Computed values

* CdNiF4 in Cmmm: r²SCAN+U first-neighbor distance r(Ni–F) 1.98 Å, first-neighbor distance r(Cd–F) 2.21 Å
* CuFeI2Cl2 in P1: r²SCAN+U+rVV10 DOS effective mass m_d* of the conduction band 11 mₑ, effective conduction band density of states (300 K) 8.9e+20 cm⁻³, energy difference from the first conduction band to the next with the same spin 0.16 eV, hole effective mass 4.4 mₑ, m*_DOS,h 4.0 mₑ, effective density of states for holes at T = 300 K 2e+20 cm⁻³
* Y3TiNi8 in R3m: r²SCAN Fermi-level DOS projected onto Y 4d orbitals (per eV per Y atom) 0.44, Fermi-level DOS projected onto Ti 3d orbitals (per eV per Ti atom) 1.28, Fermi-level DOS projected onto Ni 3d orbitals (per eV per Ni atom) 0.45
* Ga2SeS2 in I4_1md: r²SCAN+rVV10 incompressibility 33 GPa